r2SCAN predicts that LuCuTe2 in No. 186 has a mean atomic volume of 27.4 Å³/atom.
r2SCAN predicts that Ta2WGeC in No. 63 has a mean atomic volume of 14.3 Å³/atom.
PBE predicts that LaZnGe in P63/mmc has a mean atomic volume of 23.4 Å³/atom.
r2SCAN predicts that Ca(OH)2·H2O in No. 6 has a mean atomic volume of 8.7 Å³/atom.